Calculated properties

Q: What does r2SCAN give for Be3Ni (space group P63/mmc) (spin-unpolarized)?
A: The theoretical band gap is 0.0 eV.